First-principles data

When the point defect Ru_Ga in luzonite-type AlAs₄Ga₃ (atomically ordered alloy) is calculated with hybrid DFT (HSE06), the minimum Ru–As interatomic distance in charge state +1 is 2.37 Å, the Ru off-site displacement, q = +1 is 0.02 Å, the minimum Ru–As interatomic distance in charge state 0 is 2.39 Å, the Ru off-site displacement, q = 0 is 0.11 Å, the minimum Ru–As interatomic distance in charge state -1 is 2.41 Å and the Ru off-site displacement, q = -1 is 0.01 Å.